Computed values

r²SCAN run on RbY(SeO3)Cl2 in P-1 finished: εs = 7.1
r2SCAN+U and HSE06 run on SrFe3(CO3)4 in R3 finished: εs = 10.1
r2SCAN+U and HSE06 run on Ag2FeInO4 in P-3m1 finished: εs = 11.9
r2SCAN and HSE06 run on PdAuF5 in P-1 finished: εs = 4.8
r2SCAN and r2SCAN+rVV10 run on gamma-gallium selenide finished: εs = 8.9; vs experiment: GaSe (phase not stated): static permittivity = 9.8 (in the basal plane, IR measurements)
r2SCAN+U and HSE06 run on Ag2ZnNiF6 in P-1 finished: εs = 8.6
r²SCAN run on InAlF6 in R-3 finished: εs = 5.3
r2SCAN and r2SCAN+rVV10 run on MgAl2Te4 in I-4 finished: εs = 8.5
r2SCAN+U and HSE06 run on Y2CoF8 in C2/m finished: εs = 8.3
r2SCAN and r2SCAN+rVV10 run on Ba4GeSiS8 in Pmc21 finished: εs = 14.9
r2SCAN and r2SCAN+rVV10 run on K2Sn2S5 in C2/c finished: εs = 10.3
r2SCAN+U and HSE06 run on YCrGeO5 in Pbam finished: εs = 12.0